| Formula | Space group | Case | Functional | Remark | Result |
|---|---|---|---|---|---|
| HfWO5 | I4mm, tetragonal | - | LDA | doubtful: it includes the strain energy of another functional's geometry | formation energy -2.86 eV per atom |
| AgCuSn8 | C222 | - | AM05 | - | volume 24.1 Å³ per atom |
| BAl5N5P | P3m1 | +2.4% uniaxial strain along [0001] | GGA-PBEsol | - | hole mass (harmonic mean over directions) 0.392 m_e |
| MnWSn | P63/mmc | on the lattice of MnFeSn | GGA-PBEsol | - | magnetic moment 0.66 μB per atom |